Within HSE06 on r2SCAN geometries, an O atom (bonded to 3 In and 1 Zn at 2.08 to 2.21 Å) in amorphous InGaZnO4 (defect-free, quenched sample 5) (remark: such values missed their lab check; a learned potential made the glass) is found to have an oxygen-17 quadrupolar coupling C_Q of 3.38 MHz.